First-principles data

Task: estimate the RPBE result for Ni3Sn4 [C2/m] (Ni3Sn4-type structure, axes b < c < a, β = 105°, in shear on (001) along [010], other stresses relaxed).
Answer: shear component of the Cauchy stress at an imposed shear strain of 17% 7.29 GPa, shear component of the Cauchy stress at an imposed shear strain of 17.5% 7.29 GPa, shear component of the Cauchy stress at an imposed shear strain of 17.9% 7.11 GPa, shear component of the Cauchy stress at an imposed shear strain of 18.4% 3.42 GPa, shear component of the Cauchy stress at an imposed shear strain of 19.2% 2.77 GPa and shear component of the Cauchy stress at an imposed shear strain of 21% 1.89 GPa

Task: estimate the r2SCAN+rVV10//rev-vdW-DF2 result for bond scission in Ni(CH₂CHCH₂)₂* to give Ni(CH₂CHCH₂)* and CH₂CHCH₂* on Si-terminated NiSi₂(111) with a pre-existing Ni adlayer of 15.6 atoms per nm² (1.15 nm² of surface per periodic cell) (remark: the same calculation in rev-vdW-DF2 missed its lab check on clean surfaces' barriers; an earlier saddle may be higher; it binds differently on the clean surface).
Answer: ΔETS relative to the clean surface (gas-phase reference for both) 0.32 eV

Task: estimate the r2SCAN+rVV10//rev-vdW-DF2 result for Al(CH₃CH(CH₂)CH₃)F₂* on Al-terminated Ni₂Al₃(10-11) (remark: the same calculation in rev-vdW-DF2 missed its lab check).
Answer: binding energy to the surface (negative if bound) -2.68 eV and formation energy ΔEf with respect to solid aluminum and gaseous CH₄, HF and H₂ -2.52 eV

Q: What does RPBE give for substitutional Ti on Si sites at the (114)[1-10] symmetric tilt grain boundary of C11b-MoSi₂ (one segregated atom for every 0.81 nm² of boundary) (remark: not checked against measurements)?
A: The solute binding energy at the most stable site relative to a substitutional site in bulk MoSi₂, negative if bound is -1.40 eV.

Task: estimate the r2SCAN with HSE06 band edges result for C on F's site in CaF2 [Fm-3m] (in the growth that favours it most, with chemical potentials relative to the elements of 0 eV for C and -6.02 eV for F) (remark: an unsure finite-size correction; not checked against measurements).
Answer: formation energy at the VBM for charge state +5 -11.17 eV, formation energy at the VBM for charge state +3 -6.57 eV and formation energy at the VBM for charge state -3 29.62 eV

Q: What does r²SCAN give for Ag substituting for Cu at the Σ5 (310)[001] symmetric tilt grain boundary in fcc Cu (one Ag atom per 0.20 nm² of boundary, pulled along its normal at 0 K with the lateral lattice held, 40-site bicrystal 3.6 Å across at its narrowest with boundaries 12 Å apart)?
A: The mean lateral stress at the highest normal stress, tension positive is 11.1 GPa and the boundary shear stress at the highest normal stress is 0.0 GPa.

Q: What does RPBE//rev-vdW-DF2 give for CH₃CHC* → CH₂CHC* + H* on the Si-terminated Mo₅Si₃(110) surface?
A: The forward activation barrier from the adsorbed reactant is 1.16 eV.

Task: estimate the r2SCAN+rVV10 result for a shorted capacitor of wurtzite Al0.67Sc0.33N (0001) between Ti-ended TiN(111) electrodes (8 cation planes thick, ordered alloy with zigzag chains of the rarer cation, rock-salt TiN strained to fit the film, abrupt single-domain model, with 1 N removed and 1 O added for each outermost cation at its top interface, polarized toward the top interface) (remark: not checked against measurements; the electrode is strained by up to 5.6%; a band edge is near the Fermi level in r2SCAN+rVV10, so carriers may spill into the film).
Answer: out-of-plane polarization at the film center normalized to the bulk value 97 %

Q: What does GGA-PBEsol give for Ta diffusion along the coincidence interface of Rh(111) with O-terminated α-quartz SiO2(0001) (matched at 13:4 surface cells, rotated by 13.9°, SiO2 strained by -1.5% and -1.5%) (remark: the same calculation in r2SCAN missed its lab check; an idealized interface; metastable, as the host can rebuild around the defect)?
A: The diffusion activation energy along [-101], including any defect formation is 3.49 eV, the diffusion activation energy along [1-21], including any defect formation is 3.49 eV, the activation energy in the easiest direction minus the bulk value is -0.57 eV and the segregation-corrected activation energy difference, Qgb + E_seg − Q_bulk (easiest direction) is -2.82 eV.

Task: estimate the ωB97M-V/C-PCM//B3LYP-D4 result for Si–As bond cleavage in SiH₂(OH)–AsH₂ (cluster model of As-doped Si) by aqueous NH₂O⁻ (associative attack at 1 molar etchant, with 3 more water molecules included explicitly) (remark: this method missed its lab check; in ωB97M-V/SMD it lies below a neighboring minimum, so is no barrier from that side).
Answer: Gibbs free energy of TS2 (Si–As bond cleavage) relative to the separated reactants at 25 °C -30.2 kJ mol⁻¹

Q: What does PBEsol ΔSCF on r2SCAN+rVV10 geometries give for an O atom (in C3HCoNO4; bonded to C; accepting an H bond from O; one of 3 alike) of reacted Co(CO)3(NO) (turned into C3HCoNO4 (with H from the slab, on Si)) on (2×1)-reconstructed Si(100) surface with one Si–OH and one Si–H per dimer, all Si–OH on the same side of the row (areal coverage of 0.85 per square nanometer) (remark: not checked against measurements; the surface is metastable, as it has a lower form; other products may be lower)?
A: The O 1s binding energy shift relative to O bonded to C in gas-phase Co(CO)₃(NO) is -2.67 eV.

Task: estimate the HSE result for indium substituting for hafnium in polar orthorhombic HfO₂ [Pca2₁] (net magnetization 1 μB (q = -2), 0 μB (q = -3)) (remark: one charge is never the lowest (negative U); the same atoms are lower as another defect).
Answer: mass-weighted displacement ΔQ between charge states -2 and -3 5.90 amu^½ Å and max. atomic displacement, -2/-3 0.53 Å

Q: What does DD-PBE0 give for the V_O+H complex in a-InYO with In:Y = 5:1 (site average) (remark: a learned potential made the glass; not checked against measurements; in r2SCAN it would probably ionise first at some sites)?
A: The minimum barrier for a single hop converting M–H to hydroxyl, q = +1 is 1.17 eV and the lowest single-jump barrier, M–H → M′–H, charge +1 is 1.33 eV.

Q: What does r2SCAN+rVV10//rev-vdW-DF2 give for the reaction Hf(HN(CH3)2)(N(CH3)2)(NH2)* → Hf(N(CH3)2)(NH2)* + HN(CH3)2* on Hf/N-terminated HfN(100) (remark: this method puts whole depositions too far uphill)?
A: The ΔrE for separately adsorbed species is -0.12 eV.

Q: What does r2SCAN on r2SCAN+rVV10 geometries give for one He atom in non-crystalline Y₂Si₂O₇ (remark: not checked against measurements; a learned potential made the glass)?
A: The gas permeation barrier, taken as the maximum insertion energy along the easiest path through the glass with respect to the free gas (median of 5 supercells) is 1.27 eV and the median diffusion barrier over 5 cells (highest point on the lowest-barrier path through the glass, relative to the lowest-energy site) is 1.17 eV.

Q: What does optB88-vdW on rev-vdW-DF2 geometries give for an ordered monolayer of the thiol C7H8S (R-SH → RS* + ½ H2, R = benzyl) on bare Al(111) (remark: this kind of calculation missed its lab check)?
A: The grafting density giving the lowest per-molecule energy (of 3.63, 4.15 and 4.84) is 3.63 molecules/nm².

Task: estimate the r2SCAN+rVV10 result for the reaction H(g) + CH3* → CH2* + H2(g) (abstraction by a radical) at a surface Si atom on otherwise H-covered cubic SiC(001)-2×1 (3C polytype) (H bonded to a neighbouring Si, A = 1.52 nm² per cell).
Answer: d(H–H) at the TS (bond formed) 0.96 Å, R(C-H) in the transition-state geometry, bond broken 1.32 Å and lower-bound estimate of the transition structure's imaginary frequency 1230 cm-1

Q: What does PBEsol ΔSCF on r2SCAN+rVV10 geometries give for a surface O atom (bonded to H and 2 Ti; 1.2 Å below the adsorbate-free surface's top heavy atom) beside intact adsorbed SiF4 on hydroxylated anatase TiO2(001), with 4.7 terminal OH per nm² (coverage 0.78 per nm²) (remark: its lab check passed, but had no case like this; the real surface's full reconstruction is left out)?
A: The O 1s BE (vs. E_vac of the adsorbate-free surface, one-point calibration to experiment) is 536.99 eV and the binding energy offset of the oxygen 1s photoemission peak from the substrate's own peak is 1.30 eV.

Q: What does rev-vdW-DF2 give for Rh(acac)(CO)2 adsorbed on Rh(111) precovered with 3.8 CO per nm² (1.57 nm² cell, acac: acetylacetonate) (remark: this method missed its lab check on clean surfaces)?
A: The binding energy to the surface (negative if bound) is -3.50 eV and the change in adsorption energy relative to the clean surface (positive = weaker binding) is -0.23 eV.

Task: estimate the HSE06 on r2SCAN geometries result for an extra Zn atom in amorphous SrTiO3 (Fermi level at mid-gap) (remark: not checked against measurements; a learned potential made the glass).
Answer: most stable charge state 2 e

Q: What does (RPA+rSE)@PBEsol//r2SCAN+rVV10 give for the reaction O(surface) + H2S(g) → S(surface) + H2O(g) on initially bare α-Al2O3(1-102), after replacing 0.8 O per nm² by S (simulation cell with a 1.22 nm² cross-section parallel to the surface) (remark: not checked against measurements)?
A: The mean energy change of the reaction on going from zero to this coverage is 0.75 eV.

Task: estimate the GGA-PBEsol result for Mn replacing Si at the CoSi₂(111)/w-AlN(000-1) coincidence interface (Si-terminated CoSi₂, N-terminated AlN) (Γ = 1/1.10 atoms/nm², 9:13 interface supercell, twisted by 13.9°, AlN lattice strained 0.7% and 0.7%) (remark: not checked against measurements; an idealized interface, with no sites tried inside the AlN).
Answer: solute binding energy at the most stable site relative to a substitutional site in bulk CoSi₂, negative if bound -0.51 eV

Task: estimate the r²SCAN result for an O atom (bonded to 2 In and 2 Ga; 3.75 Å from the defect) at an O vacancy holding two H (charge +2; as one H on metal and a hydroxyl; the missing O was bonded to 2 In and 1 Ga; nearest metals Ga at 1.9 Å, In at 2.7 Å, Ga at 3.0 Å, Ga at 3.2 Å and In at 3.4 Å) in amorphous In-Ga-O with In:Ga = 1:2 (remark: such values missed their lab check; a learned potential made the glass).
Answer: ¹⁷O NMR quadrupolar coupling parameter C_Q 3.31 MHz and asymmetry ηQ of the quadrupole coupling tensor 0.86

Q: What does r²SCAN give for an O atom (bonded to 4 Zn at 1.96 to 2.09 Å) in amorphous In-Zn-O with In:Zn = 1:2 (pristine, quenched model 5) (remark: such values missed their lab check; a learned potential made the glass)?
A: The ¹⁷O NMR quadrupolar coupling parameter C_Q is 2.16 MHz and the asymmetry ηQ of the quadrupole coupling tensor is 0.66.